First-principles data

Q: What does r²SCAN give for Cd$_3$HgO$_4$ in No. 31?
A: The energy of formation is -0.94 eV/atom.

Q: What does r²SCAN+rVV10, against HSE06's band edges give for Fe on Cd's site in Cd3Te2S in P3m1?
A: The defect's donor level, below the conduction-band bottom is 0.60 eV and the defect's deepest level, from the nearer band edge is 0.39 eV.

Q: What does r²SCAN+U+rVV10 give for a V$_7$O$_{13}$(103) slab in No. 2?
A: The ionization energy is 5.33 eV.

Q: What does r²SCAN give for Nb$_{24}$Hf$_8$C$_{31}$O in No. 221 (non-spin-polarized)?
A: The density is 9.09 g/cm³, the cohesive energy is 7.74 eV/atom and the states at Fermi level is 0.36 per eV per atom.